## 4H-SiC (P63mc), Fe on Si's site, 4H polytype, charge +2, spin 1, on the hexagonal site of Si, about C3v symmetry, nucleus: C with 1 Fe at 1.91 Å and 3 Si at 1.92 to 1.93 Å, 1.91 Å from the atom with the most spin, mean of 3 alike
HSE06 results
remark: may be spin-contaminated
carbon-13 contact hyperfine coupling: -12.1 MHz
axial component b of the carbon-13 hyperfine tensor (A∥ = a + 2b): -6.19 MHz
N↑ − N↓ in the atom's Voronoi cell: -0.155 electrons
l = 0 projected spin population in the atom's PAW sphere: -0.007 electrons
atomic p spin population ρ_p (PAW sphere): -0.101 electrons